Crystal & System & Functional & Remark & Result \\
\hline
m-hafnium oxide & (Sn$_{\mathrm{Hf}}$–S$_{\mathrm{O}}$) defect complex, charge -1, spin 1/2, on the O site with 3 Hf at a mean 2.08 Å, about C1 symmetry, nucleus: O with 3 Hf at 2.14 to 2.22 Å, 1 Sn at 2.20 Å and 1 O at 2.46 Å, 2.2 Å from the atom with the most spin & r2SCAN on HSE06 geometries & this charge is never the stable one; in a test radical the isotropic part was over 25% off the all-electron value & isotropic ¹⁷O hyperfine coupling a -122 MHz; axial ¹⁷O hyperfine coupling b (A∥ = a + 2b) -12.4 MHz \\
alpha-alumina & Tc$_{\mathrm{Al}}$ center, charge +2, spin 1, about C1 symmetry, nucleus: O with 3 Al at 1.91 to 2.07 Å and 1 Tc at 1.99 Å, 1.99 Å from the atom with the most spin & HSE06 hybrid DFT & - & isotropic ¹⁷O hyperfine coupling a -1.51 MHz; axial ¹⁷O hyperfine coupling b (A∥ = a + 2b) -3.45 MHz; quadrupole coupling eQVzz/h of ¹⁷O 3.30 MHz; field-gradient asymmetry η 0.47; net spin on the atom (in its Voronoi cell) 0.038 electrons; net p spin on the atom (in its PAW sphere) 0.018 electrons \\
baddeleyite (zirconia) & (Sc$_{\mathrm{Zr}}$–C$_{\mathrm{O}}$) defect complex, charge +1, spin 1, on the O site with 3 Zr at a mean 2.09 Å, about C1 symmetry, nucleus: O with 4 Zr at 2.12 to 2.33 Å, 2.59 Å from the atom with the most spin & r2SCAN on HSE06 geometries & in a test radical the isotropic part was over 25% off the all-electron value & isotropic ¹⁷O hyperfine coupling a -12.5 MHz; axial ¹⁷O hyperfine coupling b (A∥ = a + 2b) -2.92 MHz \\